First-principles data

## Sn4Pd2Ir, slab cut parallel to the (10-11) plane, about 11 Å thick (on the ordered crystal's own axes)
HSE06 results
electronic DOS in a window of about ±0.2 eV centered on the Fermi energy: 0.410 states/eV per atom

## Nb2Pt (I4/mcm)
r2SCAN results
electronic DOS in a window of about ±0.2 eV centered on the Fermi energy: 0.884 states/eV per atom

## PtTa (P4/mmm, tetragonal)
PBEsol results
electronic DOS in a window of about ±0.2 eV centered on the Fermi energy: 0.541 states/eV per atom
average Fermi velocity: 6.565 10⁵ m/s

## In2Pd2Sc (P-3m1, trigonal)
PBEsol results
electronic DOS in a window of about ±0.2 eV centered on the Fermi energy: 0.354 states/eV per atom

## Mo2RhNi (Pmmm), (110) surface, 4.4 Å film
HISS results
electronic DOS in a window of about ±0.2 eV centered on the Fermi energy: 0.573 states/eV per atom

## RbO2F2 (C2/m, monoclinic)
MS-B86bl results
electronic DOS in a window of about ±0.2 eV centered on the Fermi energy: 0.878 states/eV per atom

## Ag8Au3, slab cut parallel to the (100) plane, about 9 Å thick ({510} on the underlying cubic axes), with Pd for the outermost Ag
LDA results
electronic DOS in a window of about ±0.2 eV centered on the Fermi energy: 0.298 states/eV per atom

## CaCu2Si (P63/mmc), (10-10) surface, 7.0 Å film
WC results
remark: doubtful
electronic DOS in a window of about ±0.2 eV centered on the Fermi energy: 0.250 states/eV per atom

## Fe3Pt (I4/mmm), (100) surface, 5.5 Å film
r2SCAN results
electronic DOS in a window of about ±0.2 eV centered on the Fermi energy: 0.848 states/eV per atom
spin polarisation in the vicinity of the Fermi level: -62.90 %
maximum atom-resolved spin moment: 3.330 μ_B

## MoTa2Si2 (P4/mbm, tetragonal)
r2SCAN results
electronic DOS in a window of about ±0.2 eV centered on the Fermi energy: 0.524 states/eV per atom

## PdZrSb(001) surface (Pnma, orthorhombic), 4.0 Å film
r2SCAN results
electronic DOS in a window of about ±0.2 eV centered on the Fermi energy: 1.105 states/eV per atom

## Mg4La2PtPd (Amm2)
PBEsol results
electronic DOS in a window of about ±0.2 eV centered on the Fermi energy: 0.564 states/eV per atom
polycrystalline shear modulus in the Voigt-Reuss-Hill approximation: 28.86 GPa
E_Hill: 74.96 GPa
Poisson's ratio (Voigt–Reuss–Hill average): 0.299
speed of sound (longitudinal, polycrystalline): 4.052 km/s
vt (polycrystal): 2.171 km/s

## TiTa3C4, slab cut parallel to the (11-20) plane, about 8 Å thick ({110} on the underlying cubic axes), with Nb for the outermost Ta
PBEsol results
electronic DOS in a window of about ±0.2 eV centered on the Fermi energy: 0.357 states/eV per atom

## AgPd4O8(110) surface (C2/m, monoclinic), 10.4 Å film
PBEsol results
electronic DOS in a window of about ±0.2 eV centered on the Fermi energy: 0.631 states/eV per atom

## TaNb2Mo2Si10 (Fmmm), (001) surface, 11.4 Å film
r2SCAN results
electronic DOS in a window of about ±0.2 eV centered on the Fermi energy: 0.482 states/eV per atom

## Au2CoLa5(010) surface (Pbam, orthorhombic), 12.4 Å film
r2SCAN+rVV10 results
electronic DOS in a window of about ±0.2 eV centered on the Fermi energy: 0.939 states/eV per atom

## TiCo3 (I4/mmm), (100) surface, 3.6 Å film
PBEsol results
electronic DOS in a window of about ±0.2 eV centered on the Fermi energy: 1.584 states/eV per atom
spin polarisation in the vicinity of the Fermi level: -46.88 %
maximum atom-resolved spin moment: 1.185 μ_B

## Ni5Si(10-10) surface (P-62m, hexagonal), 11.0 Å film
r2SCAN results
electronic DOS in a window of about ±0.2 eV centered on the Fermi energy: 1.568 states/eV per atom

## Ti2Si(10-10) surface (P-62m, hexagonal), 17.7 Å film
GAM results
electronic DOS in a window of about ±0.2 eV centered on the Fermi energy: 0.853 states/eV per atom

## SrIrIn2 (Cmcm), (001) surface, 16.1 Å film
HSE06 results
electronic DOS in a window of about ±0.2 eV centered on the Fermi energy: 0.407 states/eV per atom

## SnAgNi2(010) surface (Ama2, orthorhombic), 9.6 Å film
HSE06 results
electronic DOS in a window of about ±0.2 eV centered on the Fermi energy: 0.467 states/eV per atom

## SnInCu(110) surface (F-43m, cubic), 13.4 Å film
r2SCAN results
electronic DOS in a window of about ±0.2 eV centered on the Fermi energy: 0.298 states/eV per atom

## GaY2Te(001) surface (Cmcm, orthorhombic), 6.2 Å film
LDA results
electronic DOS in a window of about ±0.2 eV centered on the Fermi energy: 1.097 states/eV per atom

## CrB-type molybdenum monoboride(100) surface, 6.3 Å film
r2SCAN+SOC results
electronic DOS in a window of about ±0.2 eV centered on the Fermi energy: 0.582 states/eV per atom

## ZrMg(001) surface (P4/nmm, tetragonal), 9.5 Å film
r2SCAN results
electronic DOS in a window of about ±0.2 eV centered on the Fermi energy: 1.203 states/eV per atom

## IrNb2S6 (C2/m, monoclinic)
rev-vdW-DF2 results
electronic DOS in a window of about ±0.2 eV centered on the Fermi energy: 0.168 states/eV per atom

## GaNiRh2Sc4 (R-3m, rhombohedral)
HSEsol results
electronic DOS in a window of about ±0.2 eV centered on the Fermi energy: 0.434 states/eV per atom

## CsCl-type TcV(110) surface, 10.6 Å film
LDA results
electronic DOS in a window of about ±0.2 eV centered on the Fermi energy: 0.785 states/eV per atom

## CsCl-type thorium monoselenide
HSEsol results
electronic DOS in a window of about ±0.2 eV centered on the Fermi energy: 0.285 states/eV per atom
average Fermi velocity: 9.335 10⁵ m/s

## RhNiP (P4/nmm), (100) surface, 6.9 Å film
HISS results
electronic DOS in a window of about ±0.2 eV centered on the Fermi energy: 0.278 states/eV per atom

## Ag4Mg2Sr(100) surface (I4/mmm, tetragonal), 7.2 Å film
BLYP results
remark: doubtful
electronic DOS in a window of about ±0.2 eV centered on the Fermi energy: 0.476 states/eV per atom

## Sc3C (R-3m), (11-20) surface, 9.8 Å film
r2SCAN results
electronic DOS in a window of about ±0.2 eV centered on the Fermi energy: 1.038 states/eV per atom